First-principles data

C$_{10}$H$_{16}$N$_{2}$S$_{4}$ (space group #2)
functional: r2SCAN+rVV10
44 component of the elastic stiffness tensor in Voigt notation: 2.7 GPa
55 component of the elastic stiffness tensor in Voigt notation: 4.3 GPa
66 component of the elastic stiffness tensor in Voigt notation: 9.4 GPa
14 component of the elastic stiffness tensor in Voigt notation: 2.5 GPa
15 component of the elastic stiffness tensor in Voigt notation: -1.6 GPa
16 component of the elastic stiffness tensor in Voigt notation: -2.6 GPa

Mg8CuZn4 (space group I4/m)
functional: r2SCAN meta-GGA
16 component of the elastic stiffness tensor in Voigt notation: -8.2 GPa

Rb2(C6HO4Cl2)2(C6H2O4Cl2)·6H2O (space group P-1)
functional: r2SCAN+rVV10
11 component of the elastic stiffness tensor in Voigt notation: 48.3 GPa
12 component of the elastic stiffness tensor in Voigt notation: 16.6 GPa
13 component of the elastic stiffness tensor in Voigt notation: 10.8 GPa
22 component of the elastic stiffness tensor in Voigt notation: 61.6 GPa
23 component of the elastic stiffness tensor in Voigt notation: 9.2 GPa
33 component of the elastic stiffness tensor in Voigt notation: 30.8 GPa

Ga$_{3}$Pd$_{7}$ (space group #12)
functional: r2SCAN meta-GGA
44 component of the elastic stiffness tensor in Voigt notation: 64.7 GPa
55 component of the elastic stiffness tensor in Voigt notation: 48.9 GPa
66 component of the elastic stiffness tensor in Voigt notation: 64.9 GPa
15 component of the elastic stiffness tensor in Voigt notation: 10.1 GPa
25 component of the elastic stiffness tensor in Voigt notation: -1.2 GPa
35 component of the elastic stiffness tensor in Voigt notation: -5.4 GPa

Ba$_{2}$TeSe$_{3}$ (space group #71)
functional: r2SCAN+rVV10
11 component of the elastic stiffness tensor in Voigt notation: 52.7 GPa
12 component of the elastic stiffness tensor in Voigt notation: 18.6 GPa
13 component of the elastic stiffness tensor in Voigt notation: 16.8 GPa
22 component of the elastic stiffness tensor in Voigt notation: 120 GPa
23 component of the elastic stiffness tensor in Voigt notation: 16.4 GPa
33 component of the elastic stiffness tensor in Voigt notation: 111 GPa

CoPu$_{3}$ (space group #63)
functional: r2SCAN meta-GGA
11 component of the elastic stiffness tensor in Voigt notation: 81.1 GPa
12 component of the elastic stiffness tensor in Voigt notation: 27.8 GPa
13 component of the elastic stiffness tensor in Voigt notation: 31.5 GPa
22 component of the elastic stiffness tensor in Voigt notation: 66.7 GPa
23 component of the elastic stiffness tensor in Voigt notation: 34.1 GPa
33 component of the elastic stiffness tensor in Voigt notation: 76.4 GPa

Ti$_{2}$MnS$_{6}$ (space group #12)
functional: r2SCAN+rVV10
46 component of the elastic stiffness tensor in Voigt notation: 20.5 GPa

ZrP$_{2}$S$_{6}$ (space group #84)
functional: r2SCAN meta-GGA
16 component of the elastic stiffness tensor in Voigt notation: -0.7 GPa

cobalt(III) fluoride (space group #5)
functional: r2SCAN+U
44 component of the elastic stiffness tensor in Voigt notation: 47.3 GPa
55 component of the elastic stiffness tensor in Voigt notation: 41.9 GPa
66 component of the elastic stiffness tensor in Voigt notation: 29.7 GPa
15 component of the elastic stiffness tensor in Voigt notation: 16.6 GPa
25 component of the elastic stiffness tensor in Voigt notation: -24.7 GPa
35 component of the elastic stiffness tensor in Voigt notation: -6.9 GPa

Ta$_{4}$AgS$_{8}$ (space group #6)
functional: r2SCAN+rVV10
11 component of the elastic stiffness tensor in Voigt notation: 206 GPa
12 component of the elastic stiffness tensor in Voigt notation: 59.5 GPa
13 component of the elastic stiffness tensor in Voigt notation: 15.8 GPa
22 component of the elastic stiffness tensor in Voigt notation: 202 GPa
23 component of the elastic stiffness tensor in Voigt notation: 16.7 GPa
33 component of the elastic stiffness tensor in Voigt notation: 70.8 GPa

Ga$_{3}$SrBa$_{3}$ (space group #194)
functional: r2SCAN meta-GGA
11 component of the elastic stiffness tensor in Voigt notation: 43.3 GPa
12 component of the elastic stiffness tensor in Voigt notation: 23.6 GPa
13 component of the elastic stiffness tensor in Voigt notation: 3.3 GPa
33 component of the elastic stiffness tensor in Voigt notation: 56.4 GPa
44 component of the elastic stiffness tensor in Voigt notation: 9.6 GPa

Pd$_{2}$YGe (space group #62)
functional: r2SCAN meta-GGA
11 component of the elastic stiffness tensor in Voigt notation: 174 GPa
12 component of the elastic stiffness tensor in Voigt notation: 103 GPa
13 component of the elastic stiffness tensor in Voigt notation: 101 GPa
22 component of the elastic stiffness tensor in Voigt notation: 216 GPa
23 component of the elastic stiffness tensor in Voigt notation: 90.8 GPa
33 component of the elastic stiffness tensor in Voigt notation: 171 GPa

Zn2P2Se6 (space group R-3)
functional: r2SCAN+rVV10
15 component of the elastic stiffness tensor in Voigt notation: -0.1 GPa

TiMn$_{3}$MgO$_{8}$ (space group #12)
functional: r2SCAN+U
44 component of the elastic stiffness tensor in Voigt notation: 24.5 GPa
55 component of the elastic stiffness tensor in Voigt notation: 32.3 GPa
66 component of the elastic stiffness tensor in Voigt notation: 107 GPa
15 component of the elastic stiffness tensor in Voigt notation: 0.6 GPa
25 component of the elastic stiffness tensor in Voigt notation: 1.9 GPa
35 component of the elastic stiffness tensor in Voigt notation: 2.2 GPa

CeCu3Cr4O12 (space group Im-3)
functional: r2SCAN+U
11 component of the elastic stiffness tensor in Voigt notation: 397 GPa
12 component of the elastic stiffness tensor in Voigt notation: 144 GPa
44 component of the elastic stiffness tensor in Voigt notation: 109 GPa

Mg2Ag3Al2 (space group C2/m)
functional: r2SCAN meta-GGA
44 component of the elastic stiffness tensor in Voigt notation: 44.9 GPa
55 component of the elastic stiffness tensor in Voigt notation: 22.8 GPa
66 component of the elastic stiffness tensor in Voigt notation: 42.5 GPa
15 component of the elastic stiffness tensor in Voigt notation: -0.8 GPa
25 component of the elastic stiffness tensor in Voigt notation: 0.2 GPa
35 component of the elastic stiffness tensor in Voigt notation: 20.2 GPa

germanium oxide (space group #33)
functional: r2SCAN meta-GGA
44 component of the elastic stiffness tensor in Voigt notation: 40.0 GPa
55 component of the elastic stiffness tensor in Voigt notation: 13.2 GPa
66 component of the elastic stiffness tensor in Voigt notation: 25.7 GPa

ZnLaPO (space group #129)
functional: r2SCAN meta-GGA
11 component of the elastic stiffness tensor in Voigt notation: 180 GPa
12 component of the elastic stiffness tensor in Voigt notation: 40.6 GPa
13 component of the elastic stiffness tensor in Voigt notation: 46.8 GPa
33 component of the elastic stiffness tensor in Voigt notation: 109 GPa
44 component of the elastic stiffness tensor in Voigt notation: 35.1 GPa
66 component of the elastic stiffness tensor in Voigt notation: 49.8 GPa

Ca14Si19 (space group R-3c)
functional: r2SCAN meta-GGA
11 component of the elastic stiffness tensor in Voigt notation: 120 GPa
12 component of the elastic stiffness tensor in Voigt notation: 32.8 GPa
13 component of the elastic stiffness tensor in Voigt notation: 28.2 GPa
33 component of the elastic stiffness tensor in Voigt notation: 132 GPa
44 component of the elastic stiffness tensor in Voigt notation: 37.1 GPa
14 component of the elastic stiffness tensor in Voigt notation: -2.9 GPa

V$_{3}$K$_{5}$O$_{10}$ (space group #92)
functional: r2SCAN meta-GGA
11 component of the elastic stiffness tensor in Voigt notation: 59.8 GPa
12 component of the elastic stiffness tensor in Voigt notation: 22.6 GPa
13 component of the elastic stiffness tensor in Voigt notation: 20.2 GPa
33 component of the elastic stiffness tensor in Voigt notation: 51.2 GPa
44 component of the elastic stiffness tensor in Voigt notation: 15.0 GPa
66 component of the elastic stiffness tensor in Voigt notation: 16.7 GPa

C5H8N6O (space group P-1)
functional: r2SCAN+rVV10
24 component of the elastic stiffness tensor in Voigt notation: 1.7 GPa
25 component of the elastic stiffness tensor in Voigt notation: 6.0 GPa
26 component of the elastic stiffness tensor in Voigt notation: 6.0 GPa
34 component of the elastic stiffness tensor in Voigt notation: 8.5 GPa
35 component of the elastic stiffness tensor in Voigt notation: -4.8 GPa
36 component of the elastic stiffness tensor in Voigt notation: 5.1 GPa

PtNiSc$_{2}$ (space group #123)
functional: r2SCAN meta-GGA
11 component of the elastic stiffness tensor in Voigt notation: 199 GPa
12 component of the elastic stiffness tensor in Voigt notation: 88.6 GPa
13 component of the elastic stiffness tensor in Voigt notation: 111 GPa
33 component of the elastic stiffness tensor in Voigt notation: 190 GPa
44 component of the elastic stiffness tensor in Voigt notation: 56.5 GPa
66 component of the elastic stiffness tensor in Voigt notation: 37.8 GPa

Ga$_{6}$Mg (space group #125)
functional: r2SCAN meta-GGA
11 component of the elastic stiffness tensor in Voigt notation: 69.3 GPa
12 component of the elastic stiffness tensor in Voigt notation: 46.4 GPa
13 component of the elastic stiffness tensor in Voigt notation: 52.7 GPa
33 component of the elastic stiffness tensor in Voigt notation: 115 GPa
44 component of the elastic stiffness tensor in Voigt notation: -0.2 GPa
66 component of the elastic stiffness tensor in Voigt notation: 17.5 GPa

Al$_{2}$In$_{4}$Ba$_{3}$ (space group #12)
functional: r2SCAN meta-GGA
46 component of the elastic stiffness tensor in Voigt notation: -2.8 GPa